Simulation summary

Task: estimate the PET-OMat-S+D3(BJ) (machine-learned potential) result for MgCd3Zn2S6 (P3m1) (+1% biaxial strain in the (0001) plane).
Answer: volume per atom 23.0 Å3/atom

Q: What does r2SCAN give for trigonal HfTiVN₃ (No. 156) (remark: doubtful)?
A: The DOS near EF (about ±0.2 eV) is 0.489 states/eV per atom.

Task: estimate the PBE+D3(BJ) result for orthorhombic Sn₅CdO₆ (No. 25).
Answer: DOS near EF (about ±0.4 eV) 0.127 states/eV per atom

Q: What does LDA (VWN) give for austenitic Ni₂MnGa?
A: The magnetic moment per atom is 1.01 μB/atom.
In the lab, Ni2MnGa (Fm-3m) shows a saturation moment per atom of 1.04 μB (L21, spontaneous magnetisation at 4.2 or 5 K).

Task: estimate the SevenNet-l3i5 (machine-learned potential) result for tetragonal MgScLuO₄ (No. 107).
Answer: volume per atom 11.5 Å3/atom

Task: estimate the SevenNet-0 (machine-learned potential) result for rhombohedral ordered NaTa₀.₅Nb₀.₅O₃ (No. 146).
Answer: E_f -2.57 eV per atom

Task: estimate the rev-vdW-DF2 result for hexagonal ordered W₀.₇₅Mo₀.₂₅Te₂ (No. 187) (+2.4% strain along the [112̄0] axis, no transverse cell relaxation) (remark: doubtful).
Answer: me* 0.83 m_0

Q: What does PBE give for Mg3ZnO4 (P3m1) (-1.5% biaxial strain in the (11-20) plane)?
A: The hole eff. mass (directional harmonic avg.) is 1.020 m_0.

Q: What does rev-vdW-DF2 give for cubic Ir₃In (No. 221)?
A: The DOS near EF (about ±0.2 eV) is 1.067 states/eV per atom, the Voigt–Reuss–Hill shear modulus is 88.93 GPa, the polycrystalline Young's modulus (Hill) is 239.3 GPa, the elastic stiffness constant C11 is 325.4 GPa, the elastic stiffness constant C12 is 224.9 GPa and the elastic stiffness constant C44 is 130.4 GPa.

Q: What does PET-OMAD-S (machine-learned potential) give for MgCdZnO3 (P3m1) (+1.5% uniaxial strain along [0001]) (remark: without LO-TO splitting)?
A: The maximum zone-center phonon frequency (no LO-TO splitting) is 576 cm⁻¹.

Q: What does SevenNet-l3i5 (machine-learned potential) give for Pt3NiSi4 (Pmc21) (+1.5% biaxial strain in the (001) plane)?
A: The elastic strain energy is 4.026 meV/atom and the average in-plane stress (tensile positive) is 2.942 GPa.

Q: What does PET-OMat-S (machine-learned potential) give for monoclinic Ge₂ScSbTe₅ (No. 8)?
A: The volume per atom is 31.3 Å3/atom.

Task: estimate the EAM (force field) result for tetragonal FePt₂Ni₅ (No. 123) (-0.75% (001) biaxial strain).
Answer: elastic strain energy 0.728 meV/atom and average in-plane stress (tensile positive) -1.357 GPa

Q: What does PW91 give for rhombohedral LiAgTaNbO₆ (No. 146) (using the NaLiTaNbO₆ cell parameters)?
A: The me* is 1.41 m_0.

Task: estimate the PBE+D3(BJ) result for monoclinic MoReS₄ (No. 8) (+1.2% uniaxial deformation along [010]).
Answer: DOS near EF (about ±0.2 eV) 0.477 states/eV per atom, elastic strain energy 1.137 meV/atom and uniaxial stress (tension positive) 1.634 GPa

Task: estimate the PW91 result for V5Ge3 (I4/mcm).
Answer: DOS near EF (about ±0.4 eV) 0.807 states/eV per atom